DFT results

compound & space group & functional & result \\
\hline
MgTlF3 & Pm-3m & LDA & calculated lowest direct bandgap 3.914 eV \\
CrMn$_{2}$Si & Fm$\bar{3}$m & r²SCAN & ΔH$_{f}$ -0.10 eV per atom \\